DFT results

formula & space group & experiment & theory & remark & result \\
\hline
Yb3Si5(10-10) [P-62m]/Ge2As2Te5(0001) [P-3m1] junction & - & - & r2SCAN+rVV10 & - & shortest film–substrate distance 2.65 Å; potential step due to the interface dipole -0.734 eV \\
I41/amd In2S3(001) on P63mc ZnO(11-20) & - & - & r2SCAN+rVV10 & - & ideal work of separation (W_sep) 1.31 J/m2; shortest film–substrate distance 2.14 Å; potential step due to the interface dipole -0.300 eV \\
Pd(110) [Fm-3m]/Ga2AsP(100) [P-4m2] [zincblende (110)] junction & - & - & r2SCAN+rVV10 & - & shortest film–substrate distance 2.45 Å; potential step due to the interface dipole 0.0836 eV \\
Li2NiSn2 & I41/amd & - & r2SCAN meta-GGA & - & V/N 18.0 Å3/atom \\
HgGa4Sb4Te & R3m, no. 160 & - & r2SCAN+rVV10 & - & bulk elastic modulus 53 GPa \\
BaTiO3(110) [P4mm]/CaNb2O4(100) [Pbcm] junction & - & - & r2SCAN+rVV10 & - & ideal work of separation (W_sep) 0.924 J/m2; shortest film–substrate distance 2.07 Å; potential step due to the interface dipole -0.0228 eV \\
Ag(111) [Fm-3m]/CaMgC2O6(21-34) [R-3] junction & - & - & r2SCAN+rVV10 & this method failed a lab check: work of separation & ideal work of separation (W_sep) 0.505 J/m2 \\
LaRh(010) [Cmcm]/TaB(010) [Cmcm] junction & - & - & r2SCAN+rVV10 & - & ideal work of separation (W_sep) 3.12 J/m2; shortest film–substrate distance 2.26 Å; CPD -1.54 eV \\
Pm-3n W(111) on Fm-3m ThO2(111) & - & - & r2SCAN+rVV10 & - & shortest film–substrate distance 2.03 Å; potential step due to the interface dipole 1.87 eV \\
Ba2Bi2O5 & P21/c, no. 14 & - & r2SCAN meta-GGA & - & density 7.56 g/cc; formation energy ΔEcp relative to the most competing phases -21 meV/atom; cohesive energy per atom 4.63 eV per atom \\
CdS(0001)A [P63mc]/Ca2PI(0001) [R-3m] junction & - & - & r2SCAN+rVV10 & - & ideal work of separation (W_sep) 0.751 J/m2; shortest film–substrate distance 2.82 Å; potential step due to the interface dipole -0.624 eV \\
In0.9375Ga0.0625As0.5P0.5–InP heterointerface, (001) orientation, at the in-plane lattice constant of InP & - & - & HSE06 with spin–orbit coupling & - & CBO (InP relative to In0.9375Ga0.0625As0.5P0.5) 0.232 eV; VBO (In0.9375Ga0.0625As0.5P0.5 relative to InP) 0.298 eV; calculated bandgap of In0.9375Ga0.0625As0.5P0.5 0.854 eV; calculated bandgap of InP 1.38 eV \\
OsAl2(001) [I4/mmm]/TaON(100) [P21/c] junction, coincidence cell 2 & - & - & r2SCAN+rVV10 & - & ideal work of separation (W_sep) 2.29 J/m2; shortest film–substrate distance 1.71 Å; potential step due to the interface dipole -1.49 eV \\
InAs–GaSb heterointerface, (001) orientation, at the in-plane lattice constant of InAs & - & the interface of GaSb with InAs: valence band offset 0.51 eV (in size, InAs grown on GaSb); the interface of InAs with GaSb: conduction band offset 0.88 eV (GaSb's edge is the higher, 300 K) & HSE06 with spin–orbit coupling & - & CBO (GaSb relative to InAs) 0.898 eV; VBO (InAs relative to GaSb) -0.588 eV; calculated bandgap of InAs 0.300 eV; calculated bandgap of GaSb 0.610 eV \\
SrS(100) [Fm-3m]/PbZrO3(001) [Pbam] junction & - & - & r2SCAN+rVV10 & - & ideal work of separation (W_sep) 1.74 J/m2; shortest film–substrate distance 2.61 Å; potential step due to the interface dipole 0.269 eV \\
P6/mmm ZrB2(10-11) on P6/mmm ScB2(10-11) & - & - & r2SCAN+rVV10 & - & ideal work of separation (W_sep) 5.97 J/m2; shortest film–substrate distance 1.81 Å; CPD 0.352 eV \\
a-Hf0.8Mg0.2O1.8 on GaN & - & - & r2SCAN with hybrid band edges & a learned potential made the glass; this method failed a lab check: barrier for electrons & CBO (Hf0.8Mg0.2O1.8 relative to GaN) 1.97 eV \\
LiRhO2(0001) [R-3m]/YCrO3(110) [Pnma] heterostructure & - & - & r2SCAN+rVV10 with HSE06 band edges & - & VBO (LiRhO2 relative to YCrO3) 1.06 eV; CBO (LiRhO2 relative to YCrO3) 0.0112 eV \\
MgWO4(010) [P2/c]/HgCdTe2(100) [P-4m2] [zincblende (110)] heterostructure, coincidence cell 2 & - & - & r2SCAN+rVV10 with HSE06 band edges & - & VBO (MgWO4 relative to HgCdTe2) -2.53 eV; CBO (MgWO4 relative to HgCdTe2) 1.85 eV \\
NbFeSb(110) [F-43m]/TiS3(10-1) [P21/m] heterostructure, coincidence cell 2 & - & - & r2SCAN+rVV10 with HSE06 band edges & - & VBO (NbFeSb relative to TiS3) 0.316 eV; CBO (NbFeSb relative to TiS3) 0.486 eV \\
Pt2Si3(10-10) [P63/mmc]/CdP2(100) [Pna21] junction & - & - & r2SCAN+rVV10 & - & shortest film–substrate distance 2.29 Å; potential step due to the interface dipole 1.13 eV \\
a-Al2O3 with a NiRh metal gate & - & - & r2SCAN meta-GGA & a learned potential made the glass & metal work function after separation from the dielectric 4.54 eV; unrelaxed work of separation 1.44 J/m2 \\
R-3 Mo3Te4(10-11) on Fm-3m Cu(100) & - & - & r2SCAN+rVV10 & - & ideal work of separation (W_sep) 1.52 J/m2; shortest film–substrate distance 2.49 Å; CPD 0.435 eV \\
a-Pr0.8Al0.2O1.5 on GaN & - & - & dielectric-dependent PBE0 & a learned potential made the glass; 4f levels left out & calculated Eg (insulator) 5.25 eV \\
Sr2Si(001) [Pnma]/ZnO(11-20) [P63mc] heterostructure, coincidence cell 2 & - & - & r2SCAN+rVV10 with HSE06 band edges & - & VBO (Sr2Si relative to ZnO) 2.51 eV; CBO (Sr2Si relative to ZnO) 0.778 eV \\
Ni2ZrGe & P63/mmc, no. 194 & - & r2SCAN meta-GGA & the magnetic order is undecided & maximum local moment m_max 0.12 μ_B; magnetisation μ0M 0.05 T; Fermi-level spin polarization magnitude 34 %; magnetic energy difference ΔE = E_other − EFM (lowest-energy other order) 1 meV per magnetic atom \\
CaHCl(001) [P4/nmm]/Ba2CaWO6(110) [I4/m] junction & - & - & r2SCAN+rVV10 & - & ideal work of separation (W_sep) 0.288 J/m2; shortest film–substrate distance 3.08 Å; potential step due to the interface dipole 0.104 eV \\
Co2FeAl(100) [Fm-3m]/NdZn(100) [Pm-3m] junction & - & - & r2SCAN+rVV10 & - & ideal work of separation (W_sep) 3.73 J/m2; shortest film–substrate distance 2.36 Å; CPD 0.0336 eV \\
WSe2(0001) [P63/mmc]/SrNiF6(11-20) [R-3m] heterostructure & - & - & r2SCAN+rVV10 with HSE06 band edges & - & VBO (WSe2 relative to SrNiF6) 3.55 eV; CBO (WSe2 relative to SrNiF6) 1.13 eV \\
AlSb(110) [F-43m]/YN(100) [Fm-3m] heterostructure & - & - & r2SCAN+rVV10 with HSE06 band edges & - & VBO (AlSb relative to YN) 0.946 eV; CBO (AlSb relative to YN) 1.44 eV \\
InSe on WSe2 & - & - & r2SCAN+rVV10 with HSE06 band edges & this method failed a lab check: barrier for holes & VBO (WSe2 relative to InSe) 1.19 eV \\
In(110) [I4/mmm]/NbSi2(0001) [P6222] junction, coincidence cell 4 & - & - & r2SCAN+rVV10 & - & ideal work of separation (W_sep) 1.81 J/m2; shortest film–substrate distance 2.70 Å; CPD 0.0292 eV \\